With HSE06 hybrid DFT, we obtain for K3YF7 in Cm a size of the largest magnetic moment inside any fluorine atomic sphere of 0.27 μ_B.
Calculations on BaFeO₈S₂ in P1̄, No. 2 with HSE06 hybrid DFT yield a size of the largest magnetic moment inside any iron atomic sphere of 3.49 μ_B.
Calculations on Cl₇SeZr₃ in P3m1, No. 156 with HSE06 hybrid DFT yield a size of the largest magnetic moment inside any zirconium atomic sphere of 0.49 μ_B.
Calculations on C₉H₉CuNO₂S in P1̄, No. 2 with HSE06 hybrid DFT yield a size of the largest magnetic moment inside any copper atomic sphere of 0.64 μ_B.
With HSE06 hybrid DFT, we obtain for Fe₂P₂O₇·2H₂O in P2₁/c, No. 14 a size of the largest magnetic moment inside any iron atomic sphere of 3.48 μ_B.
With HSE06 hybrid DFT, we obtain for Ce₃Cl₄O₄Pu in P4mm, No. 99 a size of the largest magnetic moment inside any plutonium atomic sphere of 4.41 μ_B and a size of the largest magnetic moment inside any cerium atomic sphere of 0.94 μ_B.
Calculations on Co₂F₆Zn in P3̄1m, No. 162 with HSE06 hybrid DFT yield a size of the largest magnetic moment inside any cobalt atomic sphere of 2.66 μ_B.
With HSE06 hybrid DFT, we obtain for Ir₂MgO₉Sr₃ in P3̄m1, No. 164 a size of the largest magnetic moment inside any iridium atomic sphere of 0.86 μ_B and a size of the largest magnetic moment inside any oxygen atomic sphere of 0.21 μ_B.
Calculations on ClHMnO in Pnma, No. 62 with HSE06 hybrid DFT yield a size of the largest magnetic moment inside any manganese atomic sphere of 4.21 μ_B.
Calculations on AgMn₂O₆Pa in R3, No. 146 with HSE06 hybrid DFT yield a size of the largest magnetic moment inside any manganese atomic sphere of 4.08 μ_B.
Calculations on LaN₄NiZr₂ in Cmcm, No. 63 with HSE06 hybrid DFT yield a size of the largest magnetic moment inside any nickel atomic sphere of 0.92 μ_B.
With HSE06 hybrid DFT, we obtain for La₃O₇W in P2₁/m, No. 11 a size of the largest magnetic moment inside any tungsten atomic sphere of 0.38 μ_B.